| Crystal | Case | Theory | Remark | Energy relative to the polar Pca21 phase [meV per formula unit] |
|---|---|---|---|---|
| Al,Ga-codoped m-Hf0.5Zr0.5O2 (P21/c), 3.12% Al and 3.12% Ga per cation site, compensating V_O on 1.56% of O sites | fully relaxed, single Hf15Zr15AlGaO63 SQS | r²SCAN+rVV10 | not checked against measurements | -36.7 |
| (Al,Ge):ZrO2, tetragonal P42/nmc, 6.25% Al plus 3.12% Ge cation-site substitution with compensating vacancies on 1.56% of O sites | fully relaxed, single Zr29Al2GeO63 SQS | r2SCAN | the same calculation in r2SCAN+rVV10 missed its lab check; the polar phase is strongly distorted | -22.0 |
| P21/c Hf0.5Zr0.5O2 with 6.25% of the cations replaced by Al, charge-balanced by O vacancies at 1.56% site concentration | fully relaxed, single Hf15Zr15Al2O63 SQS | HSE06 on r²SCAN+rVV10 geometries | not checked against measurements | -62.3 |
| Al-doped tetragonal (P42/nmc) HfO2 with Al on 6.25% of cation sites and compensating vacancies on 1.56% of O sites | fully relaxed, single Hf30Al2O63 SQS | r2SCAN | the same calculation in r2SCAN+rVV10 missed its lab check; the tetragonal cell is distorted, and is tetragonal only on average | 18.9 |
| P21/c Hf0.5Zr0.5O2 with 9.38% of the cations replaced by Co, charge-balanced by O vacancies at 4.69% site concentration | fully relaxed, single Zr15Hf14Co3O61 SQS | r²SCAN+rVV10 | not checked against measurements | -34.8 |
| (Y,Sc):HfO2, tetragonal P42/nmc, 3.12% Y plus 3.12% Sc cation-site substitution with compensating vacancies on 1.56% of O sites | fully relaxed, single Hf30YScO63 SQS | r²SCAN+rVV10 | this method missed its lab check; the tetragonal cell is distorted, and is tetragonal only on average | 40.3 |
| non-polar orthorhombic (Pbcn) HfO2 with Co on 3.12% of the cation sites and compensating vacancies on 1.56% of the O sites | stress-free, one quasi-random Hf31CoO63 cell | r2SCAN | not checked against measurements | 37.2 |
| tetragonal (P42/nmc) ZrO2 co-doped with 12.5 at.% Sc and 12.5 at.% Nb (cation basis) | fully relaxed, single Zr24Sc4Nb4O64 SQS | r2SCAN | the same calculation in r2SCAN+rVV10 missed its lab check | 24.2 |
| monoclinic (P21/c) ZrO2 with Y on 12.5% of the cation sites, Ti on 6.25% of the cation sites and compensating vacancies on 3.12% of the O sites | stress-free, one quasi-random Zr26Y4Ti2O62 cell | HSE06 on r²SCAN+rVV10 geometries | not checked against measurements; the polar phase is strongly distorted | -38.8 |
| antipolar orthorhombic (Pbca) Hf0.5Zr0.5O2 with Lu on 6.25% of the cation sites and compensating vacancies on 1.56% of the O sites | stress-free, one quasi-random Hf15Zr15Lu2O63 cell | r²SCAN+rVV10 | not checked against measurements | -13.5 |
| non-polar orthorhombic (Pbcn) Hf0.5Zr0.5O2 with Ga on 6.25% of the cation sites and F on 3.12% of the anion sites | stress-free, one quasi-random Hf15Zr15Ga2O62F2 cell | r2SCAN | not checked against measurements | 34.4 |
| vacancy-compensated Be-doped HfO2 in the antipolar Pbca structure, 9.38% Be on cation sites, 4.69% V_O on O sites | fully relaxed, single Hf29Be3O61 SQS | HSE06 on r²SCAN+rVV10 geometries | not checked against measurements; the polar phase is strongly distorted; a more distorted form of the stress-free polar phase is lower | -9.8 |